BiAu3Sr2 (No. 69), neutral Au self-interstitial, vs. pure elements, 36 atoms/cell by optB88-vdW (remark: doubtful: it includes the strain energy of another functional's geometry) → formation energy 0.83 eV